Simulation summary

Within r2SCAN, Mn2Ni9Ga (P4/mmm) is found to have an average Bader charge of Mn of 0.69 e, an average Bader charge of Ni of -0.20 e and an average Bader charge of Ga of 0.43 e. YRh2P (Cmcm) was studied in r2SCAN, where its color coordinate L* equals 78, its CIELAB a* equals -1, its color parameter b* equals 2 and its C* equals 3.